Simulation summary

Task: estimate the r2SCAN result for GaAu in Cmcm, orthorhombic.
Answer: density of states at the Fermi level 0.30 per eV per atom

Task: estimate the r2SCAN result for type-I clathrate Ba$_4$Si$_{23}$.
Answer: density of states at the Fermi level 0.58 per eV per atom

Task: estimate the r2SCAN result for Ag$_7$Pt$_5$ in Pm, monoclinic.
Answer: density of states at the Fermi level 0.40 per eV per atom

Task: estimate the r2SCAN result for SnZnTi$_4$C$_2$ in P$\bar{6}$m2, hexagonal.
Answer: density of states at the Fermi level 0.32 per eV per atom